When W3Ir (space group Pm-3n) (lattice fixed to that of Cr3Ir) is calculated with HSE06 (remark: without LO-TO splitting), the highest Γ-point phonon frequency is 412 cm⁻¹.

When VAsO5 (vanadyl arsenate) (space group P4/nmm) is calculated with PBEsol+U+D3(BJ)-ATM (remark: without LO-TO splitting), the highest Γ-point phonon frequency is 1011 cm⁻¹.